First-principles data

MACE-MPA-0 (machine-learned potential) predicts that a neutral zinc self-interstitial (Zn_i) in Zn2Al5 [C2/m, No. 12] (in the zinc-rich limit, using a cell of 35 atoms) has an energy of formation of 1.4 eV.
revPBE predicts that a neutral oxygen vacancy (VO) (next to 1 Ga and 3 In) in In2GaAlO6 [P-6m2, No. 187] (30-atom supercell, elemental reference states) (remark: doubtful: it includes the strain energy of another functional's geometry) has an energy of formation of 3.9 eV.
PET-OMat-S (machine-learned potential) predicts that a neutral arsenic vacancy (VAs) in zinc-blende indium monoarsenide (in the arsenic-rich limit, using a cell of 32 atoms) has an energy of formation of 2.2 eV.
PET-MAD-S 1.6 (machine-learned potential) predicts that neutral tellurium on the niobium site (TeNb) (next to 2 Se and 4 Te) in NbSeTe [Cm, No. 8] (27-atom supercell, elemental reference states) (remark: doubtful: it includes the strain energy of another functional's geometry) has an energy of formation of 4.3 eV.